Compound  Space group  Functional  Computed VBM–CBM gap [eV]
NaY(CO₃)₂  P4̄2m  r²SCAN  5.40